InGaAlP3 [Cm], (010) surface, 6.0 Å film by PBE → computed E_gap 0.67 eV
orthorhombic TiCoSi(001) [Pnma], 10.3 Å film by PBE → surface energy σ 2.69 J m⁻²
Ba2HF3 [R3m], (11-20) surface, 4.4 Å film by PBEsol → computed direct band gap 3.568 eV
monoclinic YAl3N4 [C2/m] by PBE → minimum interatomic distance 1.981 Å
monoclinic Cd3Hg3STe5 [Cm], neutral tellurium-site vacancy (site 3 of 5), 36-atom cell by HSE06 → computed max. energy gap near E_F 1.096 eV, computed HOMO-LUMO gap 1.096 eV
triclinic KNaLi6Pb2O8 [P1] by r²SCAN+rVV10 → formation energy per atom -1.70 eV per atom
wurtzite AlAs [P63mc], S substituting for As, 1 in 18 by HSEsol (remark: doubtful) → total magnetic moment per cell 1 μ_B
hexagonal TaC [P63mc], neutral carbon-site vacancy (site 2 of 2), 32-atom cell by PBE → density of electronic states g(E) within roughly 0.4 eV on either side of the Fermi level 0.436 states/eV per atom
tetragonal Sr4As2O [I4/mmm] by r2SCAN → computed E_gap 1.59 eV
γ-Y2Si2O7(010) [P21/c], 16.2 Å film by LDA → ionization energy 6.74 eV
MnBi2S2Te2 [R3m] by LDA (remark: doubtful) → electron effective mass 0.51 m_0
Sb2Se3 [Pnma], sheet, 2 layers by LDA → EA 4.49 eV; vs experimental value: Sb2Se3 (Pnma): electron affinity 4.15 eV